{"formula": "polar orthorhombic (Pca21) Hf0.5Zr0.5O2 with Sr on 3.12% of the cation sites and compensating vacancies on 1.56% of the O sites", "case": "stress-free, one quasi-random Zr16Hf15SrO63 cell, uniform polarization reversal through the tetragonal structure", "xc": "HSE06 on r²SCAN+rVV10 geometries", "remark": "not checked against measurements", "switching barrier Eb [meV per formula unit]": 50.7}
{"formula": "rutile SnO2", "case": "interstitial Ar", "xc": "DD-RSH-CAM", "remark": "the carriers may be the host's own; a lower state may be missing; this method missed its lab check", "upper limit of the stable charge-state range [e]": 2, "lowest thermodynamically stable charge state [e]": 0.00}
{"formula": "4H-SiC", "case": "N on the C site next to a Si monovacancy, 4H polytype, charge 0, spin 3/2, on the hexagonal site of C and the quasi-cubic site of Si, about Cs symmetry, nucleus: Si with 4 C at 1.84 to 1.89 Å, 1.84 Å from the atom with the most spin, mean of 3 alike", "xc": "HSE06", "remark": "a state with opposed spins is lower; not HSE06's ground state", "∫(ρ↑ − ρ↓) dV over the atom's Voronoi cell [electrons]": 0.009, "s-projected spin magnetization within the atom's PAW sphere [electrons]": -0.004, "site-projected net spin of p character (PAW sphere) [electrons]": -0.008, "d contribution to the site's PAW-sphere spin magnetisation [electrons]": 0.011}
{"formula": "Nb(CH3O)5 + SiH4 → Nb(CH3O)4(SiH3) + CH3OH (silylation, gas phase)", "xc": "ωB97X-D3(BJ)", "activation entropy at 298 K and 1 bar relative to the separated reactants on the singlet surface [J/(mol K)]": -149.5, "zero-point energy correction to the activation enthalpy from separated reactants (singlet pathway) [kJ mol⁻¹]": 0.3}